Computed values

Within PET-OMAD-S (machine-learned potential), HfZr4CN4 (Imm2) is found to have a mean atomic volume of 12 Å^3/atom.
Within r2SCAN+SOC, hexagonal CaBi (P6₃/mmc) is found to have a calculated E_gap of 0.0 eV.
hexagonal Sc₂RuAl₃(10-10) (P6₃/mmc) (thickness t = 13.7 Å) was studied in r2SCAN, where its near-Fermi-level density of states (DOS, window half-width ≈ 0.2 eV) equals 0.688 states/eV per atom.
orthorhombic La₂Fe₂CoPtB₄ (C222) was studied in r2SCAN, where its theoretical density equals 8.089 g/cm³, its average distance from each atom to its closest neighbor equals 2.200 Å, its cell parameter a equals 5.252 Å, its b equals 10.22 Å, its cell parameter along the c axis equals 5.255 Å and its average distance d_avg from Co to the 4 nearest atoms equals 1.936 Å.